Simulation summary

Task: estimate the ωB97M-V//r²SCAN+rVV10 result for the reaction AlBr* + F* + SiBr4(g) → AlBr2* + SiFBr3(g) at a top Al atom (originally bonded to 5 F) on α-AlF3(01-12) at its fivefold site (1.92 nm² cell) (remark: not checked against measurements; a state may be metastable).
Answer: reaction energy of the ligand uptake step -0.01 eV

Task: estimate the PBE0-D3(BJ)/SMD//B3LYP-D4 with 12 explicit outer waters result for the ligand-exchange equilibrium [BF2(OH)(H2O)] + HF ⇌ [BF3(H2O)] + H2O in water (remark: not checked against measurements, and ωB97M-V/SMD's mean absolute error on binding constants is 1.8 log units).
Answer: log K at 25 °C 1.9

Q: What does r²SCAN+rVV10 give for SiH4 adsorbed on TiN(111), with a full layer of NH in the places of the next N (coverage 1.08 per nm², intact) (remark: not checked against measurements; an idealized termination)?
A: The electronic adsorption energy ΔE_ads, exothermic negative is -0.21 eV.

Task: estimate the a mean-field microkinetic model on rev-vdW-DF2 (worse than guessing on published processes) result for thermal atomic layer deposition of NbSi2 from NbF5 followed by SiH2Cl2 on the Si-terminated NbSi2(10-12) surface (doses: 10 Pa for 2 s then 100 Pa for 10 s, with 5 s purges) (remark: this model missed its lab check; some by-products' volatility is assumed; saturation is unsure, as dense layers rebuild the surface; rests on which adsorbates are assumed to crowd each other; a dose's limit may be the assumed depth at some temperatures).
Answer: minimum temperature of the ALD window, scanned from 50 to 400 °C 225 °C and maximum deposition temperature within the ALD window, scanned from 50 to 400 °C 400 °C